| Formula | Symmetry | System | Functional | Remark | Result |
|---|---|---|---|---|---|
| rhombohedral intermetallic Hf₄Os₅Sn | R3̄m | spin-unpolarized | r²SCAN | - | volume 17 Å³/atom |
| Ti3Fe3C | P4/mmm | - | r²SCAN | - | density 6.14 g/cm³; energy above competing phases 161 meV/atom; cohesive energy 5.40 eV/atom; states at Fermi level 0.46 per eV per atom |
| CaLa2ZrO6 | R3 | - | the RPA on formation and cohesion (on PBEsol's orbitals) | from hcp Zr | formation energy by the RPA -3.53 eV per atom |
| orthorhombic intermetallic EuRuGa₂ | Cmcm | - | r²SCAN | - | largest atomic moment 6.71 μB; magnetisation 1.02 T; size of the spin polarisation at Fermi level 19 %; lead of parallel spins over the best other order 6.3 meV per magnetic atom |
| LuScO3 | R3c | - | HSE06 | - | calculated least direct gap 6.31 eV |
| hexagonal calcium indium phosphide CaIn₂P₂ | P6₃/mmc | - | r²SCAN | - | electronic permittivity by r2SCAN 10.14 |
| hexagonal NaY(CO₃)₂ | P6̄c2 | - | r²SCAN | - | formation energy -2.2 eV/atom |
| tetragonal sodium vanadium hydride NaV₂H₆ | P4/mmm | - | r²SCAN | - | net magnetic moment 0.0 μB/atom |
| monoclinic lithium manganese mercury oxide Li₂Mn₂Hg₁₃O₃ | Cm | - | r²SCAN | - | density 11.44 g/cm³; cohesive energy 1.87 eV/atom; states at Fermi level 0.24 per eV per atom |
| TlMgAlBr7 | P-3 | - | r2SCAN+rVV10 | - | volume 30 Å³/atom |
| trigonal potassium silver iodide K₂Ag₃I₅ | P3m1 | - | r2SCAN+rVV10 | - | volume 38 Å³/atom |
| orthorhombic intermetallic YMnNi | Imma | - | r²SCAN | - | net magnetic moment 1.1 μB/atom |
| tetragonal calcium gadolinium thallium nitride CaGd₂TlN | P4/mmm | - | r²SCAN | - | density 8.24 g/cm³; energy above competing phases 0 meV/atom; cohesive energy 4.40 eV/atom; states at Fermi level 0.09 per eV per atom |
| monoclinic yttrium niobium rhenium nitride Y₂NbReN₆ | Pc | - | r²SCAN | - | volume 12 Å³/atom |
| rhombohedral BaSbO₃ | R3̄ | - | r²SCAN | - | volume 15 Å³/atom |
| tetragonal cesium nickel arsenide Cs₂NiAs₂ | P4/mmm | - | r²SCAN | - | largest atomic moment 0.25 μB; magnetisation 0.03 T; size of the spin polarisation at Fermi level 8 %; lead of parallel spins over the best other order 41 meV per magnetic atom |
| rhombohedral ytterbium arsenide Yb₃As₂ | R3̄ | - | PBE | - | formation energy -1.1 eV/atom |
| orthorhombic rubidium magnesium hafnium fluoride RbMgHfF₇ | Cmcm | - | HSE06 | - | calculated least direct gap 9.16 eV |
| tetragonal iron platinum phosphide FePt₅P | P4/mmm | - | r²SCAN | - | calculated band gap 0.0 eV |
| tetragonal potassium silver oxide K₃AgO₂ | P4₂/mcm | - | r²SCAN | - | net magnetic moment 0.0 μB/atom |
| cubic actinium phosphide AcP | Fm3̄m | - | HSEsol | - | volume 30 Å³/atom |
| trigonal copper scandium zirconium sulfide CuScZr₂S₆ | P3̄1m | - | r²SCAN | - | density 3.94 g/cm³; energy above competing phases 60 meV/atom; cohesive energy 5.34 eV/atom |
| tetragonal intermetallic SrHg₂ | I4/mmm | - | r²SCAN | - | formation energy -0.5 eV/atom |
| trigonal strontium lead sulfide Sr₂PbS₃ | P3̄m1 | - | r2SCAN+rVV10 | - | formation energy -1.9 eV/atom |